DFT results

* boron nitride (F-43m, no. 216), Cl interstitial (Cl_{i}), N_defect = 1e20 cm^-3, charge state +1, free-carrier scattering omitted: PBEsol (partly with r2SCAN force constants) + T-matrix and Boltzmann transport (remark: the same calculation in r2SCAN missed its lab check on dopants that give free carriers; the defect's scattering is probably a little low; may not be converged in the phonon mesh; from a small supercell, whose images affect the defect strongly; rough, as an atom is too loosely held to be harmonic; rough, as its distortion may be an artifact of one k-point) κ_L (300 K, boundary MFP 20 nm) 52.4 W/m-K, κ_L (300 K, boundary MFP 100 nm) 116 W/m-K, κ_L (300 K, boundary MFP 1000 nm) 187 W/m-K
* hydroxylated α-quartz SiO2(10-10) with 7.6 vicinal silanols nm⁻², etch step (*O)SiF3 + HF(g) + NH3(g) → *OH + NH3(g) + SiF4(g) (HF breaking the last Si-O back bond, with NH3 as the proton's relay; once the site has reacted with 2 HF), 1.31 nm² supercell: r2SCAN+rVV10 E_HOMO − E_vac of the slab before reaction -8.33 eV, lowest unoccupied level of the slab relative to the vacuum level before reaction -2.16 eV, top of the slab's occupied states relative to vacuum at the end of the step, with any evolved gas removed -8.13 eV, lowest unoccupied eigenvalue of the reacted slab, referenced to the vacuum level, with no gas-phase products present -1.80 eV
* a-La2O3/a-SiO2 interface with a nearby oxygen vacancy, 5.8 Å from interface 2 in a-SiO2, coordinated by 2 Si: HISS (remark: one site in one model; includes a wider rearrangement of the stack; not converged with the cell's size; an unsure charge correction; the same calculation in HSE06 missed its lab check) (+2/0) charge transition level above the a-La2O3 VBM 3.49 eV
* threefold-coordinated Ge defect (bonded to three Ge) to which H is added, near the interface of GeO2 on (110)-oriented Ge, z = 0.9 Å into Ge, with z = 0 at interface 1: HISS (remark: one site in one model; a lower structure may be missing; not checked against measurements) energy change on passivation, with atoms exchanged with H2 molecules and the Fermi level at the centre of the germanium band gap (negative if energy is released) -0.85 eV
* OH-treated Ga dangling bond (N3 back-bonded) near the SiO2/GaN interface on the polar faces, in the GaN, 0.6 Å away from interface 1 with SiO2, gallium face (0001): hybrid DFT (HSE06) (remark: one site in one model; the passivant also bonds to other atoms) net spin magnetic moment in charge state +1 1 μ_B, largest Hirshfeld-projected spin on any one atom, an N atom, charge state +1 0.70 μ_B
* Si-C bond cleavage of the SiF3-C2H5 cluster by the HF2⁻ anion in aqueous solution (pristine or plasma-exposed low-k film model), associative attack at 1 molar etchant, with 3 more water molecules included explicitly: ωB97M-V/SMD//B3LYP-D4 (remark: this method missed its lab check) contribution of the gas-phase electronic energy to Δ‡G at T = 25 °C 65.8 kJ/mol, continuum solvation contribution to ΔG‡ at 25 °C -22.1 kJ/mol, zero-point component ΔE_ZPE of the Gibbs activation energy at 25 °C 6.4 kJ/mol, finite-temperature enthalpy correction to the Gibbs free energy barrier (without ZPVE) at 25 °C -3.3 kJ/mol, contribution of the entropy of activation to ΔG‡ at 25 °C (−TΔS‡) 63.2 kJ/mol
* one Sc atom on a perfect, vacancy-free 1T-PtS2 ML sheet (freestanding): RPBE on r2SCAN+rVV10 geometries (remark: the same calculation in r2SCAN+rVV10 missed its lab check; at its deepest site the atom has taken the place of one Pt, which it pushed off) binding energy at the most stable site, relative to the free atom (positive = bound) 5.35 eV
* reaction of HCl with GaCl2(H2O)–OGa(OH)2(H2O) (model compound for Ga2O3) that cleaves the Ga–O linkage in aqueous solution, 1 M pre-complexed etchant, +3 explicit H2O, new metal-ligand bond forms first: r2SCAN-D4/SMD//B3LYP-D4 (remark: this method missed its lab check; the metal has fewer neighbors than in many solids, so may react far more easily than its film; the metal may hold too few waters; ωB97M-V's barriers on metals are below measured ones; forms with a further bridge, which can be much lower, were left out) overall free-energy barrier ΔG‡ (25 °C, largest climb from the reactants or any earlier minimum) 35.1 kJ/mol, log10 of the pseudo-first-order Eyring rate constant per bond in s⁻¹ at 25 °C and 1 mol/L preassociated etchant 6.6